Relaxed structures from a DFT study of Mo on Al's site near the interface of amorphous Al2O3 on monolayer MoS2

They can include metastable forms and reference structures, such as a clean host or a free molecule. Learned potentials proposed many of the starting structures, and made any amorphous part.

A periodic cell (Al59H8Mo17O94S32, charge +2, net moment 1 μB), relaxed in r2SCAN+rVV10:
210
Lattice="12.6898 0 0 0 10.9897 0 0 0 19.6064" pbc="T T T"
S 3.721 1.626 1.541
S 6.893 1.625 1.546
S 2.126 4.371 1.549
S 5.31 4.37 1.539
S 8.479 4.372 1.544
S 11.652 4.373 1.54
S 0.546 7.124 1.521
S 3.733 7.113 1.526
S 6.894 7.12 1.548
S 10.053 7.128 1.541
S 2.14 9.867 1.542
S 5.314 9.868 1.546
S 0.517 1.628 1.619
S 10.059 1.626 1.558
S 8.473 9.868 1.551
S 11.616 9.867 1.564
Mo 2.139 0.71 3.105
Mo 5.306 0.711 3.103
Mo 8.47 0.708 3.109
Mo 11.634 0.699 3.128
Mo 0.542 3.477 3.126
Mo 3.722 3.458 3.099
Mo 6.894 3.457 3.105
Mo 10.066 3.469 3.108
Mo 2.138 6.214 3.084
Mo 5.307 6.198 3.099
Mo 8.478 6.2 3.102
Mo 11.653 6.212 3.084
Mo 0.535 8.947 3.088
Mo 3.731 8.939 3.089
Mo 6.894 8.952 3.109
Mo 10.054 8.951 3.116
S 0.551 7.122 4.646
S 2.133 9.841 4.619
S 0.544 1.627 4.675
S 3.721 1.624 4.654
S 6.886 1.627 4.667
S 10.059 1.637 4.664
S 2.143 4.398 4.655
S 5.306 4.369 4.661
S 8.478 4.374 4.669
S 11.649 4.409 4.651
S 3.721 7.116 4.652
S 6.889 7.116 4.661
S 10.07 7.115 4.654
S 5.301 9.865 4.66
S 8.471 9.867 4.677
S 11.651 9.852 4.673
H 1.723 10.742 6.602
H 8.461 7.221 6.728
H 9.039 0.87 6.835
H 3.041 2.359 7.104
O 2.183 2.725 7.395
O 11.257 3.473 7.364
O 2.072 0.026 7.461
O 9.226 1.154 7.74
O 11.679 6.548 7.699
O 8.607 7.052 7.67
O 5.027 2.167 7.761
O 0.731 8.913 7.832
O 10.527 9.184 7.772
O 12.146 0.709 7.962
O 6.739 4.785 8.04
O 3.999 4.982 7.995
O 1.078 5.331 7.976
Al 10.847 1.975 8.057
Al 12.008 4.826 8.134
Al 10.306 7.544 8.228
Al 12.004 9.898 8.249
Al 1.187 1.406 8.294
Al 5.377 3.786 8.329
Al 2.39 4.256 8.322
Al 0.791 7.138 8.252
O 2.714 7.596 8.299
Al 5.105 0.57 8.418
Al 2.485 9.423 8.426
O 4.279 9.954 8.423
O 6.694 10.706 8.357
Al 7.175 6.352 8.526
O 5.719 7.451 8.468
Al 4.116 6.633 8.699
Al 8.139 0.474 9.028
Al 5.747 9.107 9.245
O 0.471 2.734 9.315
O 2.34 1.171 9.669
O 10.371 2.314 9.802
O 11.66 4.742 9.887
O 10.237 7.155 9.928
O 2.743 3.955 10.03
O 0.329 7.299 9.977
O 12.112 9.864 10.05
O 7.532 1.807 10.105
O 5.309 3.602 10.158
O 7.605 6.477 10.234
O 2.182 9.699 10.228
O 9.373 10.912 10.242
O 4.927 0.748 10.252
O 3.951 6.276 10.481
O 7.049 9.362 10.487
Al 1.831 2.598 10.586
Al 11.904 3.079 10.621
Al 3.255 0.148 10.813
Al 11.694 6.297 10.761
O 4.761 8.705 10.806
Al 5.907 2.086 10.879
Al 0.684 8.801 10.905
Al 11.104 10.961 10.925
Al 4.06 4.6 11.103
Mo 9.015 2.725 11.182
O 8.033 4.131 11.317
Al 9.078 7.042 11.305
O 12.248 1.222 11.377
Al 8.392 10.009 11.442
Al 6.893 5.573 11.547
Al 3.558 7.658 11.574
O 0.626 3.275 11.792
Al 5.803 9.764 11.889
O 10.67 3.346 12.049
O 9.302 8.645 12.015
O 2.628 1.732 12.08
O 10.382 6.1 12.1
O 1.9 7.985 12.128
O 0.127 5.795 12.159
O 5.511 4.892 12.332
O 4.09 10.491 12.343
O 7.146 10.988 12.299
O 12.179 8.504 12.356
O 5.875 2.313 12.637
O 2.947 4.44 12.589
O 10.435 10.711 12.58
O 7.874 6.466 12.673
Al 0.662 1.637 12.787
O 8.813 1.849 12.89
Al 1.01 4.507 13.045
Al 10.75 4.766 13.135
Al 0.583 7.219 13.122
O 4.084 7.103 13.246
Al 10.682 9.018 13.241
O 6.275 8.815 13.334
O 1.366 0.082 13.599
Al 10.289 1.111 13.643
Al 7.047 1.235 13.645
Al 3.138 2.74 13.627
Al 3.142 10.837 13.745
Al 5.916 3.831 13.846
O 11.963 1.571 14.044
Al 3.403 5.622 14.018
O 1.419 2.916 14.101
O 12.108 4.404 14.247
O 1.596 5.847 14.203
O 9.402 4.703 14.293
Al 8.064 5.883 14.274
Al 4.89 8.281 14.286
O 3.697 1.296 14.602
O 4.231 3.928 14.567
O 12.238 7.254 14.635
O 9.46 8.553 14.607
O 6.926 2.653 14.798
O 6.544 5.258 14.802
O 3.619 9.485 14.834
O 11.618 9.822 14.843
Al 7.387 9.198 14.88
O 6.821 10.937 14.896
Al 0.25 10.979 14.979
O 9.631 0.543 15.132
Al 12.542 2.864 15.342
Al 0.022 5.705 15.604
O 3.758 6.081 15.734
O 5.97 8.294 15.657
O 8.348 6.611 15.885
Al 9.803 4.389 16.04
Al 9.972 7.257 15.965
Al 12.544 8.398 16.003
O 1.137 9.646 16.015
Al 10.018 9.895 16.012
O 0.489 1.31 16.178
O 10.738 2.883 16.18
O 10.909 5.759 16.282
Al 4.037 1.448 16.358
Al 2.85 9.571 16.432
O 0.573 4.163 16.461
Al 4.183 4.474 16.512
O 8.239 9.692 16.466
Al 9.775 1.473 16.638
Al 6.946 2.784 16.61
Al 7.011 0.069 16.731
Al 6.968 5.512 16.694
O 0.942 7.007 16.685
O 3.228 2.954 16.764
O 8.249 4.167 16.84
O 10.923 8.451 16.813
O 5.683 1.376 16.883
O 5.789 4.111 17.024
Al 2.65 6.698 17.018
O 2.97 0.212 17.145
O 8.108 1.489 17.171
Al 5.5 8.128 17.334
O 3.58 8.227 17.34
O 10.575 0.091 17.371
Al 1.323 0.803 17.626
Al 1.868 3.773 17.555
O 6.187 6.647 17.774
O 5.94 9.838 17.806
O 2.879 5.169 17.86
H 11.331 10.905 17.971
O 1.421 2.367 18.538
O 0.299 10.744 18.516
H 5.496 10.258 18.555
H 0.533 10.178 19.253
H 0.942 2.336 19.391

A periodic cell (Al59H8Mo17O94S32, charge +3), relaxed in r2SCAN+rVV10:
210
Lattice="12.6898 0 0 0 10.9897 0 0 0 19.6064" pbc="T T T"
S 3.685 1.693 1.533
S 6.858 1.693 1.537
S 2.087 4.436 1.537
S 5.274 4.438 1.528
S 8.442 4.44 1.535
S 11.614 4.44 1.53
S 0.509 7.193 1.508
S 3.697 7.181 1.515
S 6.857 7.19 1.538
S 10.015 7.197 1.531
S 2.104 9.937 1.533
S 5.279 9.938 1.538
S 8.435 9.938 1.544
S 0.477 1.694 1.617
S 10.022 1.693 1.554
S 11.577 9.938 1.558
Mo 2.103 0.778 3.098
Mo 5.271 0.78 3.094
Mo 8.433 0.776 3.103
Mo 11.595 0.766 3.124
Mo 0.504 3.545 3.118
Mo 3.685 3.526 3.088
Mo 6.857 3.525 3.095
Mo 10.029 3.538 3.101
Mo 2.1 6.281 3.071
Mo 5.27 6.265 3.088
Mo 8.44 6.269 3.091
Mo 11.617 6.281 3.071
Mo 0.498 9.014 3.077
Mo 3.694 9.007 3.078
Mo 6.857 9.02 3.101
Mo 10.016 9.019 3.107
S 3.686 1.693 4.644
S 5.269 4.437 4.65
S 2.106 4.466 4.644
S 11.612 4.481 4.639
S 0.516 7.189 4.633
S 3.683 7.183 4.64
S 10.034 7.183 4.642
S 2.094 9.908 4.607
S 0.508 1.695 4.669
S 6.849 1.697 4.659
S 10.021 1.706 4.66
S 8.439 4.444 4.659
S 6.852 7.182 4.652
S 5.263 9.933 4.651
S 8.434 9.934 4.67
S 11.615 9.918 4.666
H 1.794 10.728 6.592
H 8.455 7.237 6.697
H 9.03 0.902 6.84
H 3.021 2.371 7.019
O 11.307 3.483 7.342
O 2.192 2.729 7.386
O 2.109 0.019 7.466
O 8.613 7.075 7.639
O 9.248 1.167 7.747
O 11.708 6.582 7.681
O 5.074 2.169 7.774
O 10.543 9.221 7.795
O 0.76 8.921 7.868
O 12.166 0.718 7.979
Al 10.875 1.986 8.003
O 6.772 4.785 8.001
O 4.029 4.989 7.989
O 1.111 5.344 7.968
Al 12.038 4.861 8.083
Al 10.313 7.567 8.187
Al 1.222 1.4 8.281
Al 5.409 3.797 8.306
Al 2.421 4.261 8.305
Al 0.821 7.147 8.262
O 2.74 7.604 8.325
Al 12.034 9.906 8.266
Al 5.134 0.578 8.428
O 6.732 10.726 8.392
Al 7.195 6.351 8.496
O 5.747 7.461 8.48
Al 2.513 9.429 8.453
O 4.311 9.962 8.465
Al 4.144 6.636 8.699
Al 8.187 0.471 9.04
O 0.508 2.72 9.315
Al 5.771 9.109 9.273
O 2.366 1.151 9.666
O 10.327 2.419 9.755
O 11.708 4.774 9.839
O 10.213 7.17 9.883
O 2.786 3.935 10.014
O 0.343 7.277 9.996
O 12.164 9.862 10.075
O 7.638 1.843 10.18
O 5.374 3.628 10.151
O 7.606 6.428 10.215
O 4.969 0.77 10.266
O 2.22 9.684 10.27
O 9.408 10.931 10.268
O 3.979 6.261 10.479
O 7.066 9.412 10.535
Al 1.874 2.586 10.579
Al 11.959 3.121 10.573
Al 11.658 6.326 10.724
Al 3.289 0.151 10.827
O 4.795 8.68 10.833
Al 5.93 2.112 10.889
Al 0.718 8.772 10.925
Al 11.122 10.912 10.95
Al 4.081 4.59 11.101
Mo 9.116 2.743 11.195
Al 9.037 7.062 11.263
O 12.14 1.276 11.389
O 8.033 4.076 11.439
Al 6.892 5.543 11.544
Al 8.423 10.041 11.494
Al 3.577 7.628 11.577
O 0.651 3.258 11.781
O 10.67 3.559 11.903
Al 5.823 9.736 11.918
O 9.284 8.634 12.012
O 2.642 1.7 12.07
O 10.352 6.186 12.066
O 1.906 7.906 12.127
O 12.684 5.718 12.238
O 5.515 4.858 12.338
O 7.183 0.016 12.394
O 12.197 8.458 12.367
O 4.134 10.493 12.36
O 2.955 4.412 12.58
O 10.449 10.623 12.589
O 9.011 1.844 12.745
O 5.787 2.272 12.655
O 7.85 6.471 12.656
Al 0.661 1.622 12.78
Al 1.031 4.458 13.072
Al 10.898 4.921 13.109
Al 0.586 7.167 13.14
O 4.102 7.068 13.246
Al 10.679 8.926 13.246
O 6.284 8.791 13.361
O 1.371 0.051 13.578
Al 3.166 2.703 13.622
Al 10.344 0.984 13.673
Al 6.76 1.123 13.755
Al 3.15 10.8 13.752
Al 5.918 3.815 13.851
O 11.967 1.552 14.031
Al 3.414 5.591 14.018
O 1.44 2.871 14.092
O 9.493 4.746 14.242
O 1.608 5.829 14.178
Al 8.103 5.87 14.246
O 12.138 4.353 14.281
Al 4.889 8.238 14.3
O 3.727 1.257 14.607
O 4.238 3.901 14.566
O 12.224 7.2 14.649
O 9.473 8.488 14.616
O 6.904 2.579 14.789
O 6.594 5.206 14.779
O 3.621 9.444 14.833
O 11.607 9.803 14.844
Al 7.356 9.14 14.922
O 6.672 10.845 14.984
Al 0.279 10.913 14.981
O 9.569 0.501 15.116
Al 12.545 2.816 15.36
Al 0.015 5.653 15.649
O 3.753 6.042 15.738
O 5.957 8.216 15.676
O 8.356 6.566 15.886
Al 9.824 4.344 15.995
Al 9.979 7.203 15.991
Al 12.546 8.345 16.024
O 1.15 9.578 15.983
Al 10.012 9.846 16.011
O 0.5 1.255 16.166
O 10.738 2.826 16.156
O 10.918 5.708 16.315
Al 4.033 1.406 16.382
Al 2.858 9.521 16.439
O 0.584 4.11 16.481
Al 4.185 4.44 16.526
O 8.23 9.653 16.463
Al 9.754 1.433 16.631
Al 6.945 2.731 16.621
Al 6.99 5.462 16.676
O 0.94 6.953 16.695
Al 6.981 0.009 16.798
O 3.231 2.917 16.766
O 8.264 4.099 16.783
O 10.926 8.412 16.821
O 5.673 1.343 16.925
O 5.801 4.069 16.999
Al 2.651 6.653 17.032
O 2.96 0.165 17.14
O 8.094 1.432 17.183
O 10.569 0.054 17.343
O 3.58 8.178 17.349
Al 5.497 8.056 17.359
Al 1.317 0.757 17.632
Al 1.879 3.727 17.581
O 6.199 6.576 17.774
O 5.938 9.765 17.847
O 2.893 5.125 17.869
H 11.334 10.868 17.936
O 1.423 2.311 18.543
O 0.281 10.661 18.46
H 5.54 10.14 18.646
H 0.455 10.187 19.276
H 0.946 2.284 19.403

A periodic cell (Al59H8Mo17O94S32, charge +2, net moment 1 μB), relaxed in r2SCAN+rVV10:
210
Lattice="12.6898 0 0 0 10.9897 0 0 0 19.6064" pbc="T T T"
S 3.72 1.621 1.55
S 5.309 4.365 1.547
S 11.651 4.368 1.548
S 0.546 7.119 1.53
S 3.733 7.108 1.534
S 10.052 7.123 1.55
S 0.516 1.623 1.628
S 6.893 1.621 1.554
S 10.059 1.621 1.567
S 2.126 4.367 1.558
S 8.478 4.367 1.553
S 6.894 7.116 1.556
S 2.139 9.862 1.55
S 5.314 9.864 1.554
S 8.473 9.864 1.559
S 11.616 9.863 1.573
Mo 2.139 0.705 3.114
Mo 5.306 0.706 3.111
Mo 8.47 0.704 3.117
Mo 11.633 0.694 3.136
Mo 0.542 3.472 3.135
Mo 3.722 3.453 3.107
Mo 6.893 3.452 3.113
Mo 10.066 3.465 3.117
Mo 2.137 6.209 3.093
Mo 5.307 6.193 3.107
Mo 8.477 6.196 3.11
Mo 11.653 6.207 3.092
Mo 0.535 8.942 3.096
Mo 3.731 8.934 3.097
Mo 6.894 8.947 3.117
Mo 10.053 8.947 3.124
S 2.132 9.836 4.627
S 0.544 1.622 4.684
S 3.72 1.619 4.662
S 6.885 1.623 4.675
S 10.059 1.633 4.672
S 2.142 4.394 4.664
S 5.305 4.364 4.669
S 8.477 4.37 4.677
S 11.648 4.404 4.659
S 0.551 7.117 4.654
S 3.721 7.111 4.661
S 6.889 7.111 4.669
S 10.069 7.111 4.662
S 11.651 9.848 4.682
S 5.3 9.861 4.668
S 8.471 9.862 4.685
H 1.722 10.736 6.61
H 8.459 7.215 6.737
H 9.036 0.868 6.842
H 3.039 2.353 7.111
O 2.182 2.719 7.403
O 11.256 3.467 7.371
O 2.072 0.02 7.469
O 9.225 1.149 7.748
O 11.679 6.542 7.706
O 8.606 7.046 7.678
O 5.027 2.16 7.769
O 0.731 8.907 7.84
O 10.526 9.178 7.78
O 12.145 0.703 7.97
O 6.738 4.779 8.048
O 3.998 4.976 8.003
O 1.077 5.325 7.984
Al 10.846 1.969 8.064
Al 12.007 4.82 8.142
Al 10.306 7.538 8.236
Al 1.187 1.4 8.302
Al 5.376 3.78 8.337
Al 2.389 4.25 8.33
Al 0.79 7.132 8.26
O 2.713 7.59 8.308
Al 12.004 9.892 8.257
Al 5.104 0.564 8.426
Al 2.484 9.417 8.434
O 4.278 9.947 8.431
O 6.693 10.7 8.365
Al 7.174 6.346 8.534
O 5.718 7.444 8.476
Al 4.115 6.627 8.707
Al 8.138 0.467 9.036
O 0.47 2.728 9.323
Al 5.747 9.101 9.252
O 2.339 1.165 9.677
O 10.37 2.308 9.81
O 11.659 4.736 9.895
O 10.236 7.148 9.935
O 2.742 3.949 10.039
O 0.328 7.293 9.985
O 7.532 1.801 10.113
O 12.111 9.858 10.058
O 5.309 3.596 10.166
O 7.604 6.471 10.242
O 2.181 9.693 10.236
O 9.373 10.905 10.25
O 4.927 0.741 10.26
O 3.95 6.27 10.489
O 7.048 9.356 10.495
Al 1.83 2.592 10.594
Al 11.903 3.072 10.629
Al 3.254 0.142 10.821
Al 11.693 6.291 10.769
O 4.761 8.698 10.814
Al 5.906 2.079 10.887
Al 0.683 8.794 10.913
Al 11.103 10.955 10.932
Al 4.059 4.594 11.111
Mo 9.014 2.719 11.189
O 8.032 4.125 11.325
Al 9.077 7.036 11.313
O 12.247 1.215 11.385
Al 8.391 10.003 11.45
Al 6.892 5.567 11.556
Al 3.557 7.651 11.582
O 0.626 3.268 11.8
Al 5.802 9.757 11.897
O 9.302 8.638 12.023
O 2.628 1.726 12.088
O 10.67 3.34 12.057
O 10.381 6.094 12.108
O 1.9 7.978 12.136
O 0.127 5.788 12.167
O 5.51 4.885 12.34
O 7.145 10.982 12.307
O 12.178 8.497 12.364
O 4.089 10.484 12.351
O 5.875 2.307 12.646
O 2.946 4.433 12.597
O 10.434 10.705 12.588
O 7.873 6.46 12.681
Al 0.661 1.63 12.795
O 8.812 1.843 12.898
Al 1.01 4.501 13.053
Al 10.749 4.76 13.144
Al 0.582 7.213 13.13
Al 10.681 9.011 13.249
O 4.084 7.097 13.254
O 6.274 8.808 13.342
O 1.365 0.075 13.607
Al 3.137 2.733 13.635
Al 10.288 1.105 13.65
Al 7.046 1.229 13.653
Al 3.141 10.831 13.753
Al 5.915 3.824 13.854
Al 3.402 5.616 14.026
O 11.962 1.564 14.052
O 1.418 2.909 14.109
O 1.595 5.84 14.21
O 12.107 4.398 14.255
O 9.401 4.696 14.301
Al 8.064 5.876 14.282
Al 4.889 8.274 14.294
O 3.696 1.289 14.611
O 4.23 3.922 14.575
O 12.237 7.247 14.643
O 9.459 8.547 14.615
O 6.926 2.647 14.806
O 6.543 5.251 14.81
O 3.618 9.479 14.842
Al 7.387 9.191 14.888
O 11.617 9.816 14.851
O 6.821 10.93 14.904
Al 0.249 10.972 14.987
O 9.63 0.537 15.14
Al 12.542 2.857 15.35
Al 0.021 5.699 15.612
O 3.757 6.075 15.743
O 5.969 8.287 15.666
O 8.347 6.604 15.893
Al 9.803 4.382 16.049
Al 9.971 7.25 15.974
Al 12.543 8.392 16.012
O 1.136 9.64 16.023
Al 10.017 9.889 16.02
O 0.488 1.303 16.186
O 10.737 2.877 16.189
O 10.908 5.752 16.29
Al 4.036 1.441 16.366
Al 2.85 9.564 16.44
O 0.572 4.156 16.469
Al 4.183 4.468 16.52
O 8.238 9.686 16.474
Al 9.775 1.467 16.646
Al 6.946 2.777 16.618
Al 7.01 0.062 16.739
Al 6.967 5.505 16.703
O 0.941 7 16.693
O 3.227 2.947 16.773
O 8.248 4.16 16.849
O 10.923 8.444 16.821
O 5.682 1.369 16.891
O 5.789 4.104 17.032
Al 2.65 6.692 17.026
O 2.969 0.206 17.154
O 8.107 1.482 17.179
Al 5.5 8.122 17.343
O 3.58 8.22 17.349
O 10.575 0.084 17.379
Al 1.322 0.796 17.634
Al 1.867 3.767 17.564
O 6.186 6.641 17.783
O 5.939 9.832 17.814
O 2.878 5.162 17.868
H 11.331 10.898 17.979
O 1.42 2.36 18.546
O 0.298 10.737 18.525
H 5.495 10.252 18.562
H 0.533 10.168 19.259
H 0.941 2.329 19.4

A periodic cell (Al59H8Mo17O94S32, charge +1, net moment 2 μB), relaxed in r2SCAN+rVV10:
210
Lattice="12.6898 0 0 0 10.9897 0 0 0 19.6064" pbc="T T T"
S 3.684 1.621 1.545
S 6.854 1.621 1.548
S 5.271 4.365 1.544
S 8.44 4.368 1.547
S 11.615 4.368 1.546
S 0.508 7.116 1.527
S 3.694 7.108 1.533
S 10.016 7.122 1.546
S 2.105 9.859 1.547
S 5.275 9.862 1.549
S 0.48 1.627 1.62
S 10.022 1.621 1.558
S 2.088 4.367 1.556
S 6.856 7.114 1.552
S 8.436 9.862 1.552
S 11.579 9.862 1.562
Mo 2.101 0.705 3.106
Mo 5.268 0.705 3.107
Mo 8.433 0.702 3.109
Mo 11.597 0.694 3.127
Mo 0.504 3.471 3.134
Mo 3.684 3.452 3.104
Mo 6.855 3.452 3.108
Mo 10.027 3.464 3.11
Mo 2.099 6.208 3.092
Mo 5.269 6.192 3.105
Mo 8.44 6.196 3.106
Mo 11.615 6.206 3.091
Mo 0.496 8.942 3.089
Mo 3.694 8.934 3.095
Mo 6.857 8.947 3.111
Mo 10.017 8.947 3.119
S 2.092 9.837 4.621
S 0.507 1.62 4.679
S 3.683 1.617 4.657
S 6.849 1.622 4.67
S 10.02 1.632 4.661
S 2.105 4.392 4.663
S 5.268 4.363 4.666
S 8.44 4.369 4.672
S 11.608 4.4 4.66
S 0.511 7.119 4.651
S 3.683 7.111 4.66
S 6.853 7.112 4.665
S 10.032 7.112 4.659
S 11.614 9.849 4.674
S 5.265 9.86 4.665
S 8.435 9.862 4.679
H 1.706 10.693 6.629
H 8.956 1.248 6.828
H 8.365 7.266 6.773
H 3.088 2.353 7.16
O 2.203 2.703 7.395
O 11.234 3.437 7.414
O 2.096 10.977 7.466
O 11.652 6.504 7.725
O 8.56 7.036 7.692
O 10.547 9.14 7.69
O 9.235 1.251 7.752
O 4.985 2.148 7.786
O 12.199 0.675 7.916
O 0.718 8.888 7.865
O 6.711 4.741 7.988
O 3.969 4.957 8.026
O 1.058 5.307 8.026
Al 10.911 1.925 8.126
Al 11.991 4.789 8.175
Al 10.277 7.531 8.214
Al 1.221 1.378 8.3
Al 0.764 7.116 8.292
O 2.692 7.578 8.318
Al 11.985 9.875 8.252
Al 5.351 3.764 8.361
Al 2.361 4.215 8.369
O 4.279 9.929 8.447
O 6.691 10.742 8.405
Al 5.088 0.559 8.468
O 5.705 7.396 8.516
Al 2.472 9.402 8.463
Al 7.155 6.278 8.56
Al 4.082 6.605 8.733
Al 8.134 0.557 9.015
O 0.505 2.728 9.312
Al 5.721 9.063 9.276
O 2.381 1.154 9.665
O 10.58 1.973 9.921
O 11.602 4.681 9.919
O 10.179 7.17 9.913
O 0.261 7.284 10.008
O 12.033 9.912 10.044
O 7.565 1.92 10.097
O 2.751 3.912 10.062
O 9.301 10.807 10.121
O 5.319 3.611 10.19
O 4.934 0.743 10.29
O 7.627 6.273 10.258
O 2.137 9.695 10.252
O 3.874 6.274 10.499
O 7.012 9.243 10.516
Al 1.833 2.551 10.615
Al 11.944 3.015 10.676
Al 3.25 0.135 10.849
Al 11.064 0.207 10.793
Al 11.602 6.278 10.751
O 4.701 8.71 10.809
Al 5.925 2.088 10.923
Al 0.595 8.827 10.913
Al 4.047 4.604 11.127
Mo 8.97 2.832 11.275
Al 9.016 7.067 11.31
O 12.461 1.166 11.398
Al 8.36 10.011 11.373
Al 3.503 7.666 11.586
Al 6.895 5.513 11.659
O 0.663 3.291 11.815
Al 5.785 9.759 11.886
O 7.777 4.005 12.009
O 10.284 6.059 12.044
O 9.288 8.683 12.003
O 2.65 1.707 12.101
O 10.717 3.299 12.107
O 1.833 7.947 12.116
O 7.109 0.038 12.216
O 12.661 5.735 12.244
O 5.405 4.96 12.37
O 12.134 8.482 12.362
O 4.076 10.464 12.368
O 10.457 10.813 12.486
O 2.934 4.432 12.609
O 5.758 2.286 12.678
O 7.819 6.584 12.695
Al 0.736 1.617 12.832
O 8.776 1.863 13.005
Al 1.036 4.487 13.088
Al 10.871 4.809 13.1
Al 0.531 7.199 13.125
Al 10.659 9.121 13.171
O 4.056 7.152 13.256
O 6.276 8.853 13.337
Al 10.301 1.17 13.613
Al 7.073 1.254 13.627
Al 3.205 2.734 13.634
O 1.412 0.068 13.665
Al 5.967 3.833 13.805
Al 3.173 10.836 13.788
Al 3.436 5.629 13.999
O 12.007 1.557 14.068
O 1.476 2.899 14.129
O 1.61 5.866 14.187
Al 8.126 5.884 14.236
O 12.158 4.379 14.301
O 9.52 4.781 14.292
Al 4.91 8.297 14.289
O 3.735 1.292 14.634
O 4.268 3.94 14.577
O 9.479 8.61 14.581
O 12.218 7.222 14.662
O 6.903 2.648 14.807
O 6.606 5.253 14.782
O 11.664 9.812 14.823
Al 7.437 9.194 14.864
O 3.643 9.487 14.875
O 6.882 10.94 14.873
Al 0.254 0.013 15.001
O 9.709 0.535 15.124
Al 12.579 2.86 15.366
Al 0.049 5.694 15.641
O 6.009 8.29 15.647
O 3.789 6.087 15.724
O 8.404 6.633 15.849
Al 10.043 7.249 15.911
Al 9.859 4.4 16.03
Al 12.566 8.407 15.986
Al 10.045 9.896 15.995
O 1.145 9.668 16.094
O 0.515 1.317 16.216
O 10.78 2.887 16.195
O 10.959 5.757 16.343
Al 4.08 1.443 16.379
O 0.623 4.16 16.494
Al 4.234 4.469 16.474
Al 2.872 9.569 16.463
O 8.27 9.7 16.469
Al 9.817 1.472 16.621
Al 6.981 2.795 16.595
Al 7.056 0.076 16.708
Al 7.022 5.525 16.658
O 0.984 7.017 16.678
O 3.284 2.953 16.787
O 8.295 4.176 16.814
O 10.95 8.457 16.798
O 5.724 1.368 16.904
O 5.835 4.128 17.022
Al 2.692 6.696 17.011
O 3.009 0.209 17.181
O 8.149 1.5 17.151
Al 5.55 8.129 17.323
O 10.606 0.091 17.376
O 3.62 8.222 17.358
Al 1.357 0.794 17.647
Al 1.927 3.772 17.573
O 6.255 6.657 17.762
O 5.976 9.841 17.797
O 2.925 5.177 17.866
H 11.351 10.916 17.987
H 5.482 10.287 18.495
O 1.478 2.364 18.559
O 0.329 10.814 18.626
H 0.565 10.02 19.106
H 0.966 2.341 19.392
